When B1 CdO is calculated with r²SCAN+rVV10, the shear modulus is 55 GPa and the Young's modulus is 148 GPa.

We ran DFT-r2SCAN on LiO2Ti (100) in #141 and found that its surface energy is 1.10 J/m².

We ran DFT-r2SCAN on the (001) surface of RbBaYWO6 in P42/mmc and found that its surface energy is 1.11 J/m².

When KZn2ScO4 in R-3m is calculated with DFT-HSE06, the theoretical band gap is 3.97 eV.

When BeSnP2 in P-4m2 (temperature: 300, grain: 20) is calculated with DFT-r2SCAN, the lattice thermal conductivity in its best direction at 300 K by the Boltzmann equation in r2SCAN is 51.26 W/(m K), the mean lattice thermal conductivity with one isotope of each element at 300 K by the Boltzmann equation in r2SCAN is 52.51 W/(m K), the share of the heat-carrying phonons' scattering that is by four-phonon collisions at 300 K by the Boltzmann equation in r2SCAN is 5.7 %, the free path beyond which half of the heat is carried at 300 K by the Boltzmann equation in r2SCAN is 172.2 nm, the lattice thermal conductivity along a at 300 K by the Boltzmann equation in r2SCAN is 51.26 W/(m K) and the lattice thermal conductivity along b at 300 K by the Boltzmann equation in r2SCAN is 51.26 W/(m K).

When TaIrSi in Pnma is calculated with DFT-r2SCAN, the net moment is 0.00 μB per atom.

When Li2Ca5Si4S8 in P-3m1 is calculated with r²SCAN+rVV10, the net moment is 0.00 μB per atom.

We ran r²SCAN+U on Cu3In2CrO6 in P63/mcm and found that its theoretical band gap is 1.50 eV.

We ran r²SCAN+rVV10 on Se4Sn2Zr in #166 and found that its net moment is 0.00 μB per atom.

We ran r²SCAN+U on Ni2O3 in #10 and found that its bulk modulus is 106 GPa.

When Tm2TeS2 in Immm is calculated with r²SCAN+rVV10, the shear modulus is 29 GPa and the Young's modulus is 74 GPa.

We ran DFT-r2SCAN on Sc3BC3 in Cmcm and found that its energy of formation is -0.68 eV per atom.

We ran linear response in r²SCAN on InNb6Si in #210 and found that its electron-phonon coupling λ is 1.56.

We ran DFT-HSE06 on As2Pd5Se8 in #15 and found that its theoretical band gap is 0.69 eV.

When In8O8Sn in #225 is calculated with DFT-r2SCAN, the energy of formation is -1.28 eV per atom.

We ran DFT-HSE06 on Mg2SSe in #166 and found that its lattice thermal conductivity along a at 300 K by the Boltzmann equation in HSE06 is 5.06 W/(m K), its lattice thermal conductivity along b at 300 K by the Boltzmann equation in HSE06 is 5.06 W/(m K), its lattice thermal conductivity along c at 300 K by the Boltzmann equation in HSE06 is 5.03 W/(m K), its free path beyond which half of the heat is carried at 300 K by the Boltzmann equation in HSE06 is 13.4 nm, its mean lattice thermal conductivity with one isotope of each element at 300 K by the Boltzmann equation in HSE06 is 5.19 W/(m K) and its share of the heat-carrying phonons' scattering that is by four-phonon collisions at 300 K by the Boltzmann equation in HSE06 is 11.9 %.